Calculated properties

formula & space group & system & theory & remark & result \\
\hline
hydroxyl-covered (0001) face of alpha-Al2O3 with 15.3 bridged OH groups/nm² & - & band of the Mo-O stretch of O bonded to two Al and Mo (mixed with the Al-O stretch of OH bonded to two Al; Al-O stretch of O bonded to two Al and Mo; one mode per cell) at the reacting site after the step O-H* + MoOCl4 → O-MoOCl3* + HCl, 1.4 nm² surface cell & r2SCAN+rVV10 & such values missed their lab check in r2SCAN+rVV10; the product may have lower forms; less sure, as it couples to atoms that were held & harmonic frequency 746 cm⁻¹ \\
clean (111) surface of rhodium & - & band of the bend of CH bonded to two C and Rh (the 5th highest in wavenumber of 6 such; 2 modes per cell) at the reacting site before the step C5H5* + H* → CpH (earlier: CpH dissociates at a bond to H), 1.0 nm² surface cell & r2SCAN+rVV10 & such values missed their lab check in r2SCAN+rVV10 & intensity-weighted band centre (harmonic) 898 cm⁻¹ \\
NH2/NH3-terminated AlN(0001) (3:1 ratio, all surface Al atoms capped) & - & band of the wag of NH2 bonded to Al (mixed with the torsion of NH3 bonded to Al; torsion of NH2 bonded to Al; the 4th highest in wavenumber of 4 such; 2 modes per cell), 1.0 nm² surface cell & DFT (PBEsol) & the slab has an unscreened polarization field & intensity-weighted band centre (harmonic) 565 cm⁻¹ \\
β-Si3N4(0001) (NH2: 6.0 nm⁻², NH: 6.0 nm⁻²) & - & band of the Si-N stretch of NH2 bonded to Si (the higher in wavenumber of 2 such; 2 modes per cell) at the reacting site after the step N-H* + Hf(NEtMe)4 → N-Hf(NEtMe)3* + HNEtMe, 1.5 nm² surface cell & rev-vdW-DF2 & such values missed their lab check in r2SCAN+rVV10; the product may have lower forms & intensity-weighted band centre (harmonic) 835 cm⁻¹ \\
α-cristobalite SiO2(101) surface with 4.9 single silanol groups per nm² & - & band of the Si-O stretch of OH bonded to Si (mixed with the bend of OH bonded to Ge; motion of the slab's own bonds; 4 modes per cell) at the reacting site before the step Ge-O-H* + Hf(NMe2)4 → Ge-O-Hf(NMe2)3* + HNMe2 (earlier: GeCl4 binds at O-H and loses Cl as HCl, then H2O replaces the grafted group's Cl with OH, releasing HCl (three times)), 1.6 nm² surface cell & rev-vdW-DF2 & such values missed their lab check in r2SCAN+rVV10 & intensity-weighted band centre (harmonic) 899 cm⁻¹ \\
α-Ge & - & N_Ge-Sn_Ge complex, at the measured lattice, charge -1, Cs symmetry, local vibrational mode: the 2nd highest of 2 & RPBE & the structure may be metastable in r2SCAN & harmonic wavenumber for a supercell of 64 lattice sites with single-k-point sampling 492 cm⁻¹ \\
amorphous InGaZnO4 slab bearing 6.9 OH per square nanometer of surface & - & band of the Si-H stretch of SiH2 bonded to N and O (the lower in wavenumber of 2 such; one mode per cell) at the reacting site before the step O-H* + O-SiH2(NHtBu)* → (O)2SiH2* + tBuNH2 (earlier: SiH2(NHtBu)2 binds at O-H and loses NHtBu as tBuNH2), 1.2 nm² surface cell & r2SCAN+rVV10 & such values missed their lab check in r2SCAN+rVV10; one small patch, and a learned potential made the glass & harmonic frequency 2156 cm⁻¹; anharmonicity-corrected wavenumber (Morse model) 2077 cm⁻¹; vibrational wavenumber in the harmonic approximation with hydrogen exchanged for deuterium 1548 cm⁻¹ \\
HfO2 & Pca2_1 & C_O-Zr_Hf complex, charge -2, at a 4-fold site of O, C1 symmetry, local vibrational mode: the only one & HSE06 at r2SCAN's lattice & its lab check passed, but had no case like this & harmonic vibrational frequency 861 cm⁻¹ \\